- trigonal GeSi2 (P-3m1), under biaxial strain of +2% in the (0001) plane, other dimensions fixed: Tersoff (force field) lowest optical phonon at the zone centre (negative if imaginary) 109.7 cm⁻¹
- trigonal C3Nb2W (P-3m1), under biaxial strain of +2% in the (0001) plane, other dimensions fixed: PBE density of states within about 0.2 eV of the Fermi level 0.428 states/eV per atom, mean in-plane stress, positive in tension 13.71 GPa